yttrium lead zirconium oxide Y₂PbZrO₆ (space group No. 155), using the Sc₂PbZrO₆ cell parameters by PBEsol => calculated band gap 1.9 eV
cobalt platinum silicide Co₃Pt₂Si₁₀ (space group No. 139) by r2SCAN => density 6.835 g/cm³, mean distance to the nearest neighbour 2.324 Å, lattice constant a 3.789 Å, lattice constant c 28.69 Å, mean distance from the Pt site to its 8 nearest neighbours 2.491 Å